[r2SCAN molecular dynamics] ordered In₀.₅Ga₀.₅As, primary Ga recoil, CuAu-ordered zinc-blende lattice, recoiling atom coordinated by 4 As, 144-atom supercell at 0 K, launched roughly 3° away from [111] (5° from the nearest bonded neighbour), 0.2 Å impact parameter on the As atom 2.5 Å ahead, one trajectory, recoil energy 15.7 eV: number of As lattice sites left unoccupied = 1, number of Ga lattice sites left unoccupied = 0.00, number of In lattice sites left unoccupied = 0.00, number of displaced atoms remaining (interstitial, off-site or antisite) = 2, number of atoms that replaced another atom of the same element = 0.00, distance between the initial and final positions of the primary knock-on atom (PKA) = 0.4 Å